{"formula": "single Cu adatom on Rh(111) with both in-plane lattice constants reduced by 3%", "xc": "DFT (PBEsol)", "shortest interatomic distance to Rh at the top of the lowest hopping barrier [Å]": 2.40, "hTS of the easiest hop (zero at the clean surface's outermost atom) [Å]": 1.97, "net atomic charge from Bader analysis at the saddle of the easiest hop [e]": 0.20, "magnitude of the Hirshfeld atomic spin population N↑ − N↓ of the adatom at the easiest hop's saddle point [μB]": 0.00}